DFT results

crystal & case & method & remark & initial-state contribution to the O 1s binding energy shift from the average over O atoms in the defect-free film [eV] & initial-state oxygen 1s core-electron binding energy minus that of the same atom without the defect [eV] \\
\hline
amorphous InGaZnO4 & O atom (bonded to 1 In, 1 Ga and 1 Zn; to 1 In, 1 Ga and 2 Zn without the defect; 1.86 Å from the defect) at interstitial H (charge -1; as a hydroxyl; nearest metals Ga at 2.2 Å, Zn at 2.4 Å, Ga at 2.4 Å, In at 2.9 Å and Ga at 3.0 Å) & r²SCAN & not checked against measurements; a learned potential made the glass; metals trap two of the electrons, and in HSE06 such forms are almost never as stable as charge +1; includes a lasting rearrangement of the glass; without the cell's charged background, about 0.2 eV higher per unit of positive charge; with the core hole its sign may differ & -0.35 & -0.46 \\